{"formula": "VAl12", "sg": "Im-3, #204", "xc": "r2SCAN", "volume [Å³ per atom]": 16.4}
{"formula": "(100) Hf2ZrCN2 surface", "sg": "Immm, #71", "case": "9.7 Å film", "xc": "HSE06", "remark": "doubtful: it includes the strain energy of another functional's geometry", "surface energy [J/m²]": 3.26}
{"formula": "(100) MgZrAg surface", "sg": "P4/nmm, #129", "case": "11.5 Å film", "xc": "optB88-vdW", "work function [eV]": 3.08}
{"formula": "W2RhAl5", "sg": "P4/mmm", "case": "neutral Al vacancy (next to 6 Al, 2 Rh and 4 W), 32-atom cell, from the pure elements", "xc": "MS-PBEl", "remark": "doubtful: it includes the strain energy of another functional's geometry", "defect formation energy [eV]": 2.23}